DFT results

r2SCAN gives barium fluoride in Fm-3m (CaF2 prototype, tensile axis ∥ [110], all other σ_ij = 0) a length of the most stretched Ba–F bond at 0% tensile strain of 2.682 Å, a length of the most stretched Ba–F bond at 1% tensile strain of 2.693 Å, a length of the most stretched Ba–F bond at 2.5% tensile strain of 2.709 Å, a length of the most stretched Ba–F bond at 5% tensile strain of 2.740 Å, a length of the most stretched Ba–F bond at 7.5% tensile strain of 2.775 Å and a length of the most stretched Ba–F bond at 10% tensile strain of 2.814 Å.